DD-PBE0 on r²SCAN geometries gives an Sb atom dissolved interstitially in amorphous La2O3 (charge state +2, E_F at midgap, averaged over the lowest-energy site of each cell) (remark: not checked against measurements; a learned potential made the glass; the glass settled further in some cells; this method may prefer other sites) a formation energy with μ_Sb set to the energy of an isolated Sb atom of -2.53 eV.
PBEsol on r²SCAN geometries predicts that a Ta_W center in W in Pm-3n, No. 223 (lowest-energy inequivalent site) (remark: not checked against measurements) has a dissolution energy of Ta, referenced to bulk Ta of -0.25 eV.
RPBE on r²SCAN geometries predicts that Li on Ta's site in Ta in Im-3m (remark: not checked against measurements) has a dissolution energy of Li, referenced to bulk Li of 1.52 eV.
r²SCAN+rVV10 on r²SCAN geometries gives an Co atom dissolved interstitially in amorphous GeS2 (charge state +3, E_F at midgap, averaged over the lowest-energy site of each cell) (remark: not checked against measurements; a learned potential made the glass; the guest binds to a flaw of the glass in some cells; charge or spin leaves the guest in some cells) a dissolution energy relative to bulk Co of 3.12 eV and a formation energy with μ_Co set to the energy of an isolated Co atom of -1.77 eV.
DFT-r2SCAN predicts that a Cr_Hf center in HfC in Fm-3m, No. 225 (remark: not checked against measurements) has a heat of solution of chromium (references: bulk Cr and bulk Hf) of 3.45 eV.
DD-PBE0 on r²SCAN geometries gives an Ru atom dissolved interstitially in amorphous Y2Si2O7 (charge state +3, E_F at midgap, averaged over the lowest-energy site of each cell) (remark: not checked against measurements; a learned potential made the glass) a formation energy with μ_Ru set to the energy of an isolated Ru atom of -2.75 eV.
RPBE on rescaled r²SCAN geometries predicts that one P atom captured by the N monovacancy in TaN in P-62m, No. 189 (P with 5 Ta and 2 N neighbors, incl. vacancy formation, μ_P from PH3 with H2 released, μ_N from pure N) (remark: not checked against measurements) has a solution energy without ZPE correction of 3.78 eV and a dissolution energy with r2SCAN zero-point correction of 3.64 eV.
r²SCAN+rVV10 gives one He atom in La2O3 in non-crystalline form (most stable site in a single supercell, center 2.62 Å from the nearest unperturbed host atom, shortest guest–host distance d(He–O) = 2.68 Å) (remark: not checked against measurements; a learned potential made the glass) an insertion energy (from the gas phase, negative when bound) of 0.17 eV and a zero-point energy (ZPE) contribution to the energy of solution of 0.04 eV.
RPBE on r²SCAN geometries predicts that a Na_i center in HfB2 in P6/mmm, No. 191 (remark: not checked against measurements; may not be converged with the cell's size) has a dissolution energy of Na, referenced to bulk Na of 12.68 eV.
r²SCAN+rVV10 on rescaled r²SCAN geometries gives one B atom captured by the Si monovacancy in TiSi2 in Cmcm, No. 63 (energetically most favorable Si site, B adjacent to 2 Si and 6 Ti, including the cost of creating the vacancy, B2H6 as B source with H2 as by-product, elemental Si reference) (remark: not checked against measurements) a solution energy without ZPE correction of 0.38 eV and a dissolution energy with r2SCAN zero-point correction of 0.02 eV.
RPBE on r²SCAN geometries predicts that an Na atom dissolved interstitially in amorphous Ta50Si20N30 (starting positions at the largest voids, after relaxation, mean over sites) (remark: not checked against measurements; a learned potential made the glass; an estimate, as the glass settled further at some sites) has a dissolution energy relative to bulk Na of 1.40 eV.
r²SCAN+rVV10 on r²SCAN geometries predicts that an interstitial W in porous organosilicate glass (SiCOH) (methyl:Si ratio 2:3) (charge state +2, E_F at midgap, averaged over the lowest-energy site of each cell) (remark: not checked against measurements; the glass is a bond-switching model) has a dissolution energy relative to bulk W of 7.55 eV and a formation energy with μ_W set to the energy of an isolated W atom of -0.81 eV.
RPBE on r²SCAN geometries gives a Zn_Pd center in Pd2Si in P-62m, No. 189 (lowest of the nonequivalent sites, elemental-reference or zero-vacancy-energy bounds for the rich limits, equilibrium with other compounds disregarded) (remark: not checked against measurements) a Zn impurity formation energy in the Pd-rich limit, referenced to bulk Zn of 0.73 eV and a Zn impurity formation energy in the Si-rich limit, referenced to bulk Zn of -0.26 eV.
DFT-r2SCAN predicts that Cr interstitial in hydrogenated amorphous silicon nitride (a-SiN:H, 20 at.% H) (charge state 0, averaged over the lowest-energy site in each cell) (remark: not checked against measurements; the glass is a bond-switching model; the guest binds to a flaw of the glass in some cells) has a dissolution energy relative to bulk Cr of 0.73 eV and a formation energy with μ_Cr set to the energy of an isolated Cr atom of -2.76 eV.
r²SCAN+rVV10 predicts that one triplet O2 molecule in Ta3N5 in non-crystalline form (most stable site in a single supercell, center 2.32 Å from the nearest unperturbed host atom, shortest guest–host distance d(O–Ta) = 2.23 Å) (remark: not checked against measurements; a learned potential made the glass; bonds of the glass change; the search can miss sites where the gas takes an electron or reacts; for the intact gas, which may also react with the glass; the gas is partly an ion, which semilocal DFT favours; some of the gas's spin passes to the glass) has an insertion energy (from the gas phase, negative when bound) of -0.04 eV and a zero-point energy (ZPE) contribution to the energy of solution of 0.06 eV.
optB86b-vdW on r²SCAN geometries predicts that a Bi_Ta center in TaB2 in P6/mmm, No. 191 (remark: not checked against measurements) has a heat of solution of bismuth (references: bulk Bi and bulk Ta) of 8.26 eV.
DFT-r2SCAN predicts that an extra Sc atom in amorphous sp²-bonded BN (charge state +1, E_F at midgap, averaged over the lowest-energy site of each cell) (remark: not checked against measurements; the glass is a bond-switching model; the guest binds to a flaw of the glass in some cells; an electronic state is unsure; the glass settled further in some cells) has a dissolution energy relative to bulk Sc of -3.18 eV and a formation energy with μ_Sc set to the energy of an isolated Sc atom of -7.19 eV.
RPBE on r²SCAN geometries gives a Si_Al center in ScAl in Pm-3m, No. 221 (remark: not checked against measurements) a heat of solution of silicon (references: bulk Si and bulk Al) of 0.05 eV.
DFT-r2SCAN predicts that a Li_Ni center in Ni2Al3 in P-3m1, No. 164 (chemical-potential range limited by precipitation of the pure elements or by vacancies forming spontaneously, without other compounds as competing phases) (remark: not checked against measurements) has a Li impurity formation energy in the Ni-rich limit, referenced to bulk Li of 1.67 eV and a Li impurity formation energy in the Al-rich limit, referenced to bulk Li of 0.08 eV.
PBEsol on r²SCAN geometries predicts that a Hf_W center in WSi2 in I4/mmm, No. 139 (remark: not checked against measurements; may not be converged with the cell's size) has a heat of solution of hafnium (references: bulk Hf and bulk W) of 0.34 eV.
PBE0-D3(BJ) on r²SCAN+rVV10 geometries gives one H2 molecule in amorphous ZnSnO3 (at one cell's lowest site, centred 2.42 Å from the nearest atom of the undisturbed glass, closest contact H to O 2.18 Å) (remark: not checked against measurements; a learned potential made the glass; for the intact gas, which may also react with the glass) an insertion energy (from the gas phase, negative when bound) of 0.12 eV.
DFT-r2SCAN gives an Ag atom dissolved interstitially in amorphous Ru50Zr50 (starting positions at the largest voids, after relaxation, mean over sites) (remark: not checked against measurements; a learned potential made the glass) a dissolution energy relative to bulk Ag of 0.53 eV and a solution energy at the saddle point of the lowest-barrier hop, relative to bulk Ag of 1.63 eV.
PBEsol on r²SCAN geometries gives a Na_i center in NbC in Fm-3m, No. 225 (remark: not checked against measurements; the ideal crystal is unstable in this method; it pushes an atom of C off its site) a dissolution energy of Na, referenced to bulk Na of 9.11 eV.
r²SCAN+rVV10 gives one He atom in LaAlO3 in non-crystalline form (most stable site in a single supercell, center 2.49 Å from the nearest unperturbed host atom, shortest guest–host distance d(He–O) = 2.57 Å) (remark: not checked against measurements; a learned potential made the glass; a lower site may be missing) an insertion energy (from the gas phase, negative when bound) of 0.20 eV and a zero-point energy (ZPE) contribution to the energy of solution of 0.05 eV.